First-principles data

According to r2SCAN ΔSCF, an O atom (neighbours Ga at 1.83 Å (which has 4 O), Ga at 1.85 Å (4 O), In at 2.24 Å (5 O); 2.34 Å from the defect) at an O vacancy (charge +2; the missing O was bonded to 2 Ga and 1 Zn; nearest metals Ga at 2.1 Å, Ga at 2.4 Å, Ga at 2.8 Å, Ga at 3.0 Å and Zn at 3.2 Å) in amorphous In-Ga-Zn oxide (In:Ga:Zn = 1:4:1) (remark: not checked against measurements; a learned potential made the glass; without the cell's charged background, about 0.2 eV higher per unit of positive charge) has an E<sub>B</sub>(O 1s) − ⟨E<sub>B</sub>(O 1s, defect-free film)⟩ of 0.55 eV.
According to LDA on r2SCAN+rVV10 geometries, an unsupported (101) nanosheet comprising 5 cationic layers of t-Hf<sub>0.5</sub>Zr<sub>0.5</sub>O<sub>2</sub> (P42/nmc) (Miller indices referred to a 3.6 × 3.6 × 5.2 Å cell, alternating Hf and Zr planes, 1 O each replaced by 2 Cl per surface per 45 Å² cell) (remark: not checked against measurements; the bare film is only metastable) has an energy of the exchange reaction between the bare film and HCl, evolving H<sub>2</sub>O, per O replaced by 2 Cl (negative if exothermic) of -2.273 eV.
At the PBEsol level, a single W adatom on Ta(110) with Ge in a quarter of its top layer (remark: not checked against measurements; the adatom is metastable, as it's lower once it enters or rearranges the surface; it may sink or react before it hops; the clean slab's structure differs between functionals; the added element's arrangement is assumed) shows an adatom–surface atom exchange barrier, E<sub>ex</sub> of 0.528 eV.
According to r2SCAN-D4//ωB97X-D3(BJ), the gas-phase ion-pair formation e⁻ + BMe2(tBu) → BMe(tBu)⁺ + CH3⁻ + e⁻ (remark: not checked against measurements) has a 0 K thermochemical threshold energy of 10.04 eV.
At the PBEsol ΔSCF on HSE06 geometries level, a Si atom (bonded to 3 Si at 2.35 to 2.43 Å; 2.0 Å from the defect's centre; 6.6 Å into the Si0.75Ge0.25 from the interface) at a Ge vacancy (charge -1; spin moment 1 μB; 7.7 Å into the Si0.75Ge0.25 from the interface) in a stack of SiO<sub>2</sub>/Si<sub>0.75</sub>Ge<sub>0.25</sub>(001) system with the in-plane lattice parameter fixed to that of Si (remark: atoms' shifts narrowly missed their lab check; one small model of the interface; the alloy is an ordered stand-in; the frozen core made Si's shifts 12% too large in test molecules) shows a Si 2p binding energy shift due to initial-state effects, relative to the line averaged over the Si<sub>0.75</sub>Ge<sub>0.25</sub> interior before the defect is introduced of -0.30 eV and a screening part of ΔBE(Si 2p) vs. avg. BE inside defect-free Si<sub>0.75</sub>Ge<sub>0.25</sub> of -0.26 eV.
According to rev-vdW-DF2 on r2SCAN+rVV10 geometries, one He atom in TiSi<sub>2</sub>O<sub>6</sub> glass (at one cell's bottleneck, in a ring of 3 Ti, 4 Si and 7 O atoms, centred 2.07 Å from the nearest atom of the undisturbed glass, closest contact He to O 2.25 Å) (remark: not checked against measurements; a learned potential made the glass) has a permeation barrier (highest point on the lowest-barrier path through the glass, relative to the free gas) of 0.28 eV and an energy barrier for diffusion along the easiest path through the glass (highest point minus lowest-energy site) of 0.33 eV.
According to r2SCAN+rVV10, the band of the O-H stretch of hydrogen-bonded OH bonded to Si (2 modes per cell) at the reacting site before the step O-H* + SiMe3(NMe2) → O-SiMe3* + HNMe2 on β-Si<sub>3</sub>N<sub>4</sub>(0001) with surface densities of 6.0 nm⁻² for OH and 6.0 nm⁻² for NH (1.5 nm² supercell) has a mean bond length ⟨r⟩ of the stretching bonds of 0.971 Å, a Cartesian IFC between the bonded atoms in the bond direction of 44.2 eV/Å² and a d<sub>HB</sub>(H···N) of 2.01 Å.
According to finite-field PBEsol, those unreacted O-H bonds that were held in place (3 per cell) around the step O-SiMe3* + Sn(NMe2)4 → O-Sn(NMe2)3* + SiMe3(NMe2) (earlier: SiMe3(NMe2) binds at O-H and loses NMe2 as HNMe2) on α-cristobalite SiO2(101) with 4.9 single silanols per nm² (1.6 nm² cell) (remark: not checked against measurements; the product may have lower forms; each bond is taken as a local mode) has a summed IR stretch intensity (after the step, E ⊥ surface) of 9 km/mol.
At the HSE06 level, Si on Ga's site with added H near the interface of Si3N4 on the polar faces of GaN (0.8 Å into the GaN from interface 1, the Ga face, (0001), of GaN against Si3N4) (remark: one site in one model; not checked against measurements) shows an energy released on binding a free H atom, with the defect in charge state +1 both before and after of 0.84 eV, an energy released on binding a free H atom, with the defect in charge state 0 both before and after of 2.94 eV and a binding energy relative to an isolated H atom with the Fermi level at the conduction band minimum of GaN (positive = bound) of 2.53 eV.
At the DD-PBE0 on HSE06 geometries level, the complex formed by an interstitial H atom and vanadium at the Si position in 4H-SiC [P6<sub>3</sub>mc, No. 186] (4H polytype, charge 0, spin 1, on the quasi-cubic site of Si, about Cs symmetry, nucleus: Si with 4 C at 1.85 to 1.93 Å, 2.76 Å from the atom with the most spin) (remark: the isotropic part lacks core polarization) shows a ²⁹Si Fermi contact term of -20.8 MHz and a b(²⁹Si) (A∥ = a + 2b) of -0.84 MHz.
According to r2SCAN+rVV10//rev-vdW-DF2, the reaction Mo(NH3)P* → MoP* + NH3* on Mo/N-terminated β-Mo2N(001) (remark: this method puts whole depositions too far uphill; the program warned about an electronic state) has a ΔE<sub>r</sub> (each adsorbed species calculated separately) of 0.21 eV.
According to r2SCAN, an O atom (bonded to 2 In and 2 Ga; to 1 In and 2 Ga without the defect; 2.85 Å from the defect) at an O vacancy with one H 2.6 Å away (charge -1; as H on metal; the missing O was bonded to 2 In and 1 Ga; the metals nearest to the vacant site are In at 1.4 Å, In at 1.9 Å, Ga at 2.2 Å, In at 3.4 Å and In at 3.4 Å) in amorphous oxide of In and Ga in the atomic ratio 2:1 (remark: not checked against measurements; a learned potential made the glass; metals trap two of the electrons, and in HSE06 such forms are almost never as stable as charge +1; without the cell's charged background, about 0.2 eV higher per unit of positive charge; with the core hole its sign may differ) has an initial-state O 1s binding energy relative to the average for oxygen in the defect-free film of -0.30 eV and an initial-state oxygen 1s core-electron binding energy minus that of the same atom without the defect of 0.27 eV.